First-principles data

Compound  Case  Theory  Remark  Result
α-cristobalite SiO2(101) with 4.9 single silanols per nm²  etch step (*O)2SiF2 + PF3(g) → (*O)SiF3 + *OPF2 (PF3 breaking the Si-O back bond; once the site has reacted with 1 HF), 1.63 nm² cell  HSE06-D3(BJ)//r2SCAN+rVV10 with a ωB97M-V cluster correction  r2SCAN+rVV10 missed its lab check on barriers  activation barrier (from the adsorbed state) 1.97 eV; transition-state energy (relative to the separated reactants) 1.69 eV; reverse barrier 1.26 eV; overall barrier (largest rise from any state to a later one) 1.97 eV
otherwise clean Si(001)-2×1  reaction SiH2Cl* → SiHCl* + H* (decomposition of an adsorbed fragment; the group's H moves to a surface Si atom that is bonded to its site, and its Si atom bonds to a surface Si atom that is bonded to its site) at neighbouring atoms of two dimers in one row (Si-SiH2Cl and Si-Cl), 2.36 nm² cell  rev-vdW-DF2//r2SCAN+rVV10  r2SCAN+rVV10 missed its lab check on barriers; a bare dimer is flat rather than buckled in some state  activation barrier 0.47 eV; reverse barrier 0.57 eV